Simulation summary

Formula	Case	Theory	Remark	Br kinetic energy perpendicular to the surface at 14.34 fs [eV]	Br kinetic energy perpendicular to the surface at 26.45 fs [eV]	Br kinetic energy perpendicular to the surface at 42.26 fs [eV]	Br kinetic energy perpendicular to the surface at 59.65 fs [eV]	Br kinetic energy perpendicular to the surface at 77.65 fs [eV]	Br kinetic energy perpendicular to the surface at 95.65 fs [eV]
surface of amorphous HfO$_{2}$, initially bare, where 0.8 O per nm² are each replaced by 2 Br	recoil ejection of Br from the surface, outward normal impulse on the bromine atom, bound to the surface via 2 hafnium neighbors and recessed 0.40 Å from the highest atom, recoil energy 6.696 eV, one trajectory in a 1.19 nm² cell at 0 K	r²SCAN molecular dynamics	the fragment may still share charge with the slab where its flight was stopped; a learned potential made the glass	6.05	5.21	4.26	3.47	2.86	2.41